With HSE06, we obtain for the (001) face of MgCa₃Te₄ (P4/mmm, #123) (top layer MgTe, then CaTe, from the bulk band edges) a conduction band minimum below the vacuum level of 3.65 eV.
Calculations on the (001) face of Ga₃CuP₂Se₂ (P4̄m2, #115) (top layer half a layer of Cu, then Se, from the bulk band edges) with r2SCAN yield a conduction band minimum below the vacuum level of 3.84 eV.